Calculated properties

Formula & Space group & Functional & Result \\
\hline
Pd₇MnSb₂Te₂ & I4/mmm, tetragonal & r2SCAN & Bader volume averaged over Mn sites 11.2 Å3; Bader volume averaged over Pd sites 18.0 Å3; Bader volume averaged over Sb sites 24.9 Å3; Bader volume averaged over Te sites 27.2 Å3 \\
Mo₂Cs₃I₉ & P6₃/mmc, hexagonal & r²SCAN+U+rVV10 & Bader volume averaged over Cs sites 40.2 Å3; Bader volume averaged over Mo sites 16.8 Å3; Bader volume averaged over I sites 47.5 Å3 \\
MnNiAc₂O₆ & C2/m, monoclinic & r²SCAN+U & Bader volume averaged over Ni sites 7.9 Å3; Bader volume averaged over Mn sites 6.5 Å3; Bader volume averaged over Ac sites 19.5 Å3; Bader volume averaged over O sites 11.3 Å3 \\
Sc3Zn2Ga & P-3m1 & r2SCAN & Bader volume averaged over Sc sites 12.2 Å3; Bader volume averaged over Zn sites 23.5 Å3; Bader volume averaged over Ga sites 27.3 Å3 \\